First-principles data

Task: estimate the HSE06 hybrid DFT result for In4SnS8 in R3m.
Answer: calculated smallest direct gap 1.36 eV and calculated SOC-corrected band gap 1.32 eV
Measurements on In4SnS8 (Fd-3m) find a band gap of 2.0 eV (approximate). Measurements on In4SnS8 (cubic, Fd-3m) find an optical gap of 2.08 eV (powder, 298 K, diffuse reflectance Tauc plot).

Q: What does HSEsol give for Ga2Te5 in I4/m?
A: The total magnetic moment per atom is 0.0 μB per atom.

Task: estimate the r2SCAN+rVV10 result for a (001)-oriented LiSnTe2 surface in No. 15.
Answer: surface formation energy 0.4 J/m²

Q: What does r2SCAN+U, scaled to measurement give for diopside (calcium magnesium metasilicate) in No. 15 (ion: Mn2+, site: Ca)?
A: The Mn²⁺ luminescence energy from r2SCAN+U is 2.147 eV.